Calculations on Cr substituting for W in a sheet of MoWSe4 (12.5% Cr) with PBE (remark: doubtful) yield an electron affinity of 3.80 eV.
Calculations on the (110) surface of half-Heusler ZrCoSb (F-43m) (10.8 Å film) with r²SCAN yield an electron affinity of 3.89 eV.
With r²SCAN, we obtain for a tetragonal BiCuOTe(100) slab (P4/nmm) (8.0 Å film) an electron affinity of 3.63 eV.
Calculations on a tetragonal AsIn5Sb4(100) slab (I-4m2) (4.7 Å film) with r²SCAN yield an electron affinity of 4.00 eV.
Calculations on a rhombohedral aluminium oxide(11-20) slab (R-3) (7.2 Å film) with PBEsol yield an electron affinity of 3.72 eV. Experimentally, Al2O3 (phase not stated) has an electron affinity of 1 eV.
With LDA, we obtain for a two-dimensional (2D) nanosheet of In3S5Sb3SeTe3 (remark: doubtful) an electron affinity of 5.38 eV.
With PBEsol, we obtain for the (010) surface of YIn2N3 (Immm) (9.6 Å film) an electron affinity of 3.64 eV.
Calculations on a thin (110)-oriented layer of mercuric telluride (about 14 Å thick) with HSE06@PBE yield an electron affinity of 4.56 eV.
Calculations on a sheet of SnGeSb4Te8 (P2/m) (1 layer) with LDA yield an electron affinity of 4.23 eV.
Calculations on a tetragonal H4K4NiPt(110) slab (P4/mmm) (11.4 Å film) with PBE yield an electron affinity of 2.03 eV.
Calculations on a rhombohedral PbS2Sn(10-10) slab (R-3m) (4.8 Å film) with LDA yield an electron affinity of 4.30 eV.
Calculations on a scheelite-type INaO4(001) slab (8.8 Å film) with PBEsol yield an electron affinity of 6.07 eV.
With PBEsol, we obtain for a trigonal Al2InN4Y(11-20) slab (P3m1) (6.8 Å film) an electron affinity of 2.91 eV.
With PBE, we obtain for a trigonal AlGaN2(11-20) slab (P3m1) (9.5 Å film) an electron affinity of 3.57 eV.
Calculations on a monoclinic yttrium orthotantalate(010) slab (P2_1/c) (9.9 Å film) with revTPSS yield an electron affinity of 3.63 eV.
With PBE, we obtain for the (110) facet of thortveitite (scandium pyrosilicate) (C2/m) (5.1 Å film) an electron affinity of 3.31 eV.